First-principles data

| Crystal | Space group | Theory | Remark | Result |
|---|---|---|---|---|
| GdLuY2RuBr5 | P42/nnm, tetragonal | DFT-r2SCAN | - | shear modulus of elasticity 16 GPa; E 39 GPa |
| W4Fe2Ge | P4/nmm, tetragonal | DFT-r2SCAN | the magnetic order is undecided | largest site-resolved magnetic moment 2.81 μB; magnetization 0.59 T; unsigned degree of spin polarisation at E_F 14 %; energy of the lowest non-ferromagnetic order relative to the ferromagnetic state 0.0 meV per magnetic atom |